Simulation summary

## AlAsSSe3 in P1
TASK results
remark: doubtful
hole effective mass (harmonic mean over directions): 1.310 m_e

## Li2SnBr6 in P-31m
LDA results
remark: doubtful
hole effective mass (harmonic mean over directions): 0.886 m_e

## B2Al5P7 in R3m
r2SCAN results
hole effective mass (harmonic mean over directions): 0.381 m_e

## C6Cl8O4 in P-1, at a pressure of 3 GPa
r2SCAN+D4 results
remark: doubtful
hole effective mass (harmonic mean over directions): 3.508 m_e

## LaHfSbO6 in P312
PBEsol results
remark: doubtful
hole effective mass (harmonic mean over directions): 4.824 m_e

## BaRhO6I in P312
r2SCAN results
remark: doubtful: two programs disagree under PBEsol
hole effective mass (harmonic mean over directions): 4.226 m_e

## Ca4TiN4 in P-1, -3% strain along [001], no Poisson relaxation
PBEsol results
hole effective mass (harmonic mean over directions): 1.316 m_e
E_strain: 6.274 meV atom⁻¹
uniaxial stress σ (positive in tension): -4.156 GPa

## C2H6Cd in P2_1/c, in the C2H6Zn lattice
rVV10 results
remark: doubtful
hole effective mass (harmonic mean over directions): 1.978 m_e

## cubic perovskite rubidium calcium hydride, +2.4% (001) biaxial strain
PBEsol+D3(BJ) results
remark: doubtful
hole effective mass (harmonic mean over directions): 1.238 m_e

## SrGe5Te6 in C2/m
r2SCAN results
remark: doubtful
hole effective mass (harmonic mean over directions): 0.102 m_e

## Li4OBr2 in I4/mmm, +2% biaxial strain in the (110) plane, other dimensions held
LDA results
remark: doubtful
hole effective mass (harmonic mean over directions): 2.197 m_e

## Ag2CuAsO4 in P1
r2SCAN results
remark: doubtful: the gap is so narrow that the bands may be inverted
hole effective mass (harmonic mean over directions): 2.821 m_e

## MgAlInSiO6 in R3
AM05 results
hole effective mass (harmonic mean over directions): 2.051 m_e

## bromoform (CHBr3) in P6_3
rVV10 results
remark: doubtful
hole effective mass (harmonic mean over directions): 1.204 m_e

## cesium tetrafluoroarsenate(III) in C2
LDA results
remark: doubtful: it relaxed to a cell whose proportions differ from the given one's by over 8%
hole effective mass (harmonic mean over directions): 8.422 m_e

## ordered BaCl1.5Br0.5 in P-3m1
GLLB-SC results
hole effective mass (harmonic mean over directions): 1.244 m_e

## B2CSe in I-42d, on the lattice of B2CS
PBEsol results
hole effective mass (harmonic mean over directions): 0.340 m_e

## C3H5ClN2O in P2_1/c
OFR2 results
remark: doubtful
hole effective mass (harmonic mean over directions): 4.966 m_e

## Na2ScCrO4 in P2/m
PBEsol results
hole effective mass (harmonic mean over directions): 2.514 m_e
max. atomic spin moment m_s: 2.767 μB

## MgHg2Zn3S6 in Cm
LDA results
hole effective mass (harmonic mean over directions): 0.352 m_e

## KInC2O6 in R-3
WC results
remark: doubtful
hole effective mass (harmonic mean over directions): 3.511 m_e

## C6H3F3 in C2/c, at a pressure of 4.5 GPa
LDA results
remark: doubtful
hole effective mass (harmonic mean over directions): 3.880 m_e

## Cu2ZnSiSSe3 in P1
PBEsol results
hole effective mass (harmonic mean over directions): 0.336 m_e

## AsSF in P2_1
rVV10 results
hole effective mass (harmonic mean over directions): 1.149 m_e

## LiAgIn2Se4 in I-4, +1% (100) biaxial strain
r2SCAN results
hole effective mass (harmonic mean over directions): 0.395 m_e
E_strain: 0.688 meV atom⁻¹
⟨σ_∥⟩ (tension positive): 0.399 GPa

## Sr2CoNbO6 in Fm-3m
r2SCAN results
remark: doubtful
hole effective mass (harmonic mean over directions): 3.089 m_e

## Li2MgSiS2Te2 in C2
WC results
hole effective mass (harmonic mean over directions): 1.442 m_e

## BaSrZr2O6 in Imm2, +2% uniaxial deformation along [100]
r2SCAN results
remark: doubtful
hole effective mass (harmonic mean over directions): 2.404 m_e

## Hf2Pt2GaBi in P-4m2
r2SCAN results
hole effective mass (harmonic mean over directions): 0.310 m_e
G_VRH: 61.40 GPa
Hill Young's modulus E_H: 161.8 GPa
single-crystal elastic constant C11: 237.5 GPa
single-crystal elastic constant C12: 89.27 GPa

## AlO in Imm2, -2% biaxial strain in the (010) plane
r2SCAN results
hole effective mass (harmonic mean over directions): 1.270 m_e
E_strain: 9.936 meV atom⁻¹
⟨σ_∥⟩ (tension positive): -5.448 GPa

## C19H14F6N2 in P-1
r2SCAN+D3(BJ) results
remark: doubtful: the cell isn't fully relaxed
hole effective mass (harmonic mean over directions): 5.260 m_e

## C6H12N2PdS4 in P-1, at a pressure of 4.5 GPa
r2SCAN+rVV10 results
hole effective mass (harmonic mean over directions): 2.076 m_e